Simulation summary

Co4HfZrSiGe3 (Amm2, #38); MACE-MPA-0 (machine-learned potential); ΔE_f: -0.53 eV/atom
HfZr4CN4 (C2/m, #12), V_N^× defect (next to 3 Hf and 3 Zr), 30-atom supercell, elemental reference states; LDA; formation energy: 3.95 eV
NiCo2S4 (I41/amd, #141); PBEsol; a-axis lattice constant: 6.497 Å; cell length c: 9.205 Å
(100)-oriented ZrGeO4 surface (Cmmm, #65), film thickness 13.1 Å; rigid-ion Morse (force field); surface formation energy: 2.29 J/m^2
Si3Ge3N8 (Pm, #6); r2SCAN; average volume per atom: 11.3 Å^3/atom
(010)-oriented TaNbAsP surface (Imm2, #44), film thickness 6.8 Å; r2SCAN; ⟨d_NN⟩: 2.505 Å; slab thickness between the outermost nuclei: 5.580 Å; shortest interatomic distance d_min: 2.467 Å
(110)-oriented CdO surface (F-43m, #216), film thickness 5.5 Å; r2SCAN+D4; electron affinity (EA): 4.68 eV
TiW2CN2 (P-6m2, #187); PET-MAD-S 1.6 (machine-learned potential); ΔE_f: -0.86 eV/atom
tetragonal Sr2NiWO6, N_O defect (6-fold site), 8.33% N-doped; r2SCAN; total spin moment per cell: 3.059 μ_B; maximum site-projected spin moment: 1.507 μ_B
TaN (P-3m1), neutral N vacancy, 36-atom cell, N-rich; PBEsol; formation energy: 4.04 eV
TiGa3O6 (R3, #146); PBEsol; maximum site-projected spin moment: 0.587 μ_B; E_mix (ref. Ga2O3 and Ti2O3, both R-3c): 77.94 meV/atom
cubic AlP; PET-OMat-S (machine-learned potential); shear modulus (VRH average): 47.55 GPa; Hill Young's modulus E_H: 119.5 GPa; elastic stiffness constant C11: 125.8 GPa; elastic stiffness constant C12: 60.16 GPa; elastic stiffness constant C44: 60.99 GPa; Poisson's ratio (Hill): 0.257